Computed values

RPBE//r²SCAN+rVV10 run on rearranged model of F-containing a-SiO2 with HF adsorbed at an areal density of 4.1 nm⁻², 1.45 nm² cell (remark: a rebuilt layer, which a real surface needn't reach; one patch of a glass that a learned potential made) finished: shift of the vacuum level from the unmodified surface (against the potential deep in the slab) = -0.03 eV
HSE06//r²SCAN+rVV10 run on H-passivated Si(110) (one H per top Si atom) in which 2.4 H/nm² have been swapped for I, 1.25 nm² cell (remark: r2SCAN+rVV10 missed its lab check on level shifts) finished: shift of the vacuum level from the unmodified surface (against the potential deep in the slab) = 0.43 eV